Calculated properties

In3AlP2As2 (space group P3m1), -3% uniaxial strain along [1-100] by DFT (LDA) => volume 24.6 Å³/atom
MgS2SeZn2 (space group No. 156) by PET-MAD-S 1.6 (machine-learned potential) => Voigt–Reuss–Hill shear modulus 27.64 GPa, E_VRH 72.46 GPa, second-order elastic constant C11 108.7 GPa, second-order elastic constant C12 44.95 GPa, second-order elastic constant C13 37.59 GPa, second-order elastic constant C33 117.0 GPa
Ag3CuSe6Si2 (space group No. 1), at a pressure of 1.5 GPa by DFT-HSE06 => computed min. direct gap 1.851 eV
AsAu2 (space group No. 225) by MACE-MPA-0 (machine-learned potential) => volume 20.7 Å³/atom
tetragonal YC2 (space group I4/mmm) by SOGGA => DOS within ~0.2 eV of E_F 0.250 states/eV per atom, avg. Fermi velocity v_F 9.491 10⁵ m/s
PdSb2 (space group No. 58), [010] axis strained uniaxially by +1.2% by WC => DOS within ~0.2 eV of E_F 0.400 states/eV per atom, strain energy 1.541 meV atom⁻¹, axial stress under uniaxial loading (tensile positive) 1.544 GPa
O1-NiO2 (space group No. 164), +1.5% [1-100] uniaxial strain, lateral dimensions fixed by DFT (LDA) => computed band gap E_g 0.66 eV
BiLa2Sb (space group No. 123) by DFT-HSE06 => lowest q = 0 optical phonon frequency ν_opt (minus sign if imaginary) 54.08 cm^-1
AlCl2F4Tl (space group No. 12) by DFT (LDA) (remark: doubtful: it includes the strain energy of another functional's geometry) => formation energy from the elements -2.33 eV/atom
AlGa4P6Tl (space group No. 156) by DFT-PBEsol (remark: doubtful) => total (electronic + ionic) dielectric constant 13.9
MnO2Sr2Te2Zn (space group No. 8) by DFT-PBEsol => direction-averaged hole mass m_h (harmonic mean) 1.236 m_e, Voigt–Reuss–Hill shear modulus 24.32 GPa, E_VRH 63.00 GPa, highest Γ-point phonon frequency of the simulation cell 597.9 cm^-1, highest spin moment of any atom 3.497 μ_B, Hill-averaged Poisson ratio 0.295
CdGaIrRh (space group No. 216) by DFT-r2SCAN => formation energy from the elements -0.25 eV/atom